Calculated properties

At the r2SCAN+D3(BJ)-ATM level, C6H8N2O2 [No. 14] (at 0.5 GPa) shows a computed band-gap energy of 2.35 eV.
At the mTASK level, TlNiAlF6 [P312] (+2.4% biaxial strain in the (0001) plane) shows a maximum spin magnetic moment on a single atom of 1.845 Bohr magnetons.
At the EAM (force field) level, Co3Pt4Cu5 [No. 156] ([11-20] axis strained uniaxially by +1.5%) shows a volume per atom of 12.8 Å^3/atom.
At the SCAN level, Rb5AuO2Se [No. 123] (remark: doubtful: it includes the strain energy of another functional's geometry) shows an enthalpy of formation of -1.22 eV atom⁻¹.